Simulation summary

[transition-state theory on ωB97M-V//r2SCAN+rVV10] a-SiO2 with an OH site density of 4.1 sites/nm², reaction O-H* + Hf(NMe2)4 → O-Hf(NMe2)3* + HNMe2 (Hf(NMe2)4 = tetrakis(dimethylamido)hafnium) at a full inhibitor layer of dichlorodimethylsilane (bound by SiMe2Cl2 + H* → SiC2H6Cl* + HCl; 2.8 per nm²), less one molecule per cell,, in-plane cell area 1.45 nm², pressure of the gas 10 Pa (remark: not checked against measurements; from a constrained structure, not a true saddle; one patch of a glass that a learned potential made; the slab has a lower form; with estimated vibrations): log10 of the site-normalised net rate (s⁻¹) at 150 °C, parallel reactions not considered = 3.4, log10 of the site-normalised net rate (s⁻¹) at 250 °C, parallel reactions not considered = 1.8, log10 of the site-normalised net rate (s⁻¹) at 350 °C, parallel reactions not considered = 0.7